Calculated properties

Within detailed balance with unit sticking on optB88-vdW//rev-vdW-DF2, Pt(acac)2 adsorbed on Pt(111) (acac: acetylacetonate) (remark: the same calculation in rev-vdW-DF2 missed its lab check on binding energies) is found to have a common logarithm of the desorption rate coefficient k_des in s⁻¹ at 200 °C of -7.0, a common logarithm of the desorption rate coefficient k_des in s⁻¹ at 300 °C of -2.2 and a common logarithm of the desorption rate coefficient k_des in s⁻¹ at 400 °C of 1.1.
Within rev-vdW-DF2//r2SCAN+rVV10, Si(OEt)4 adsorbed on hydroxylated anatase TiO2(001), with 4.7 terminal OH per nm² (adsorbed without dissociation, 0.78/nm²) (remark: not checked against measurements; the real surface's reconstruction is left out) is found to have an adsorption energy (negative if bound) of -1.27 eV.
Substitutional boron adjacent to an interstitial hydrogen atom in cubic diamond (C) (charge 0, C1 but nearly Cs symmetry, atom: the defect's H, with 1 C and 1 B as neighbours) was studied in DFT-r2SCAN, where its C–H–B bond angle equals 108 degrees.
Within HSE06+rVV10 on r2SCAN+rVV10 geometries, Cd adatom on free-standing graphene with a hexavacancy (one six-membered ring missing) whose 6 rim atoms are replaced by N (remark: the same calculation in r2SCAN+rVV10 missed its lab check) is found to have a depth of the deepest binding site below the free-atom energy (positive if bound) of 1.57 eV and a relative energy of the deepest site (zero: adatom on pristine sheet) of -1.39 eV.